Computed values

r²SCAN+rVV10 gives monoclinic Bi3SbTe2 (C2/c, No. 15) a cell volume per atom of 33 Å3/atom. AMSET without the carriers' screening of phonons (r²SCAN's bands fitted to HSE06's, with spin-orbit coupling) predicts that orthorhombic Mg4TeSe2S (Pmn21, No. 31) (temperature: 600, bands: hse06, carriers: holes, doping: 19) has a S (AMSET, p = 10¹⁹ cm⁻³, T = 600 K) of 520 μV/K, a peak thermoelectric power factor (PF) for holes calculated with AMSET at 600 K of 2.0 μW/(cm K²), a maximum p-type power factor along the best axis at 600 K from AMSET of 2.8 μW/(cm K²), a p-type power factor anisotropy at 600 K (AMSET, best-axis peak over worst-axis value at the same doping) of 1.8 and a figure of merit zT at 600 K and optimal hole doping, using an assumed value of κl of 0.12. r²SCAN+U gives triclinic W2ZnCuO8 (P-1, No. 2) a shear modulus of 56 GPa and a Young's modulus of 149 GPa. DFT-r2SCAN predicts that monoclinic NbLaSr2O6 (P21/c, No. 14) has a total magnetic moment per atom of 0.0 Bohr magnetons per atom.